Bi₄Sb₂S₉ [C2/c] by r²SCAN shifted to the HSE06 gap+SOC → theoretical offset of the absorption onset above the band gap 0.25 eV, direct absorption onset at α = 10 μm⁻¹ 2.04 eV, direct absorption coefficient at 589 nm 14 per μm, ideal PCE at 0.5 μm absorber thickness (direct transitions only) 21.1 %